Crystal; Theory; Remark; Activation barrier from the adsorbed reactant [eV]; Energy of the transition state relative to the gas-phase reactant [eV]
reaction Al(CH3CH(CH2)CH3)2(Cp)* → Al(CH3CH(CH2)CH3)2* + (Cp)* on Al-terminated Al3Ta(110); r2SCAN+rVV10//rev-vdW-DF2; "the same calculation in rev-vdW-DF2 missed its lab check; the barrier may be too low, as DFT didn't follow the whole path"; 0.15; -0.99